DFT results

PBE run on tetragonal BaO2 (space group I4/mmm), (001) surface, 10.4 Å film finished: CBM depth below vacuum = 1.91 eV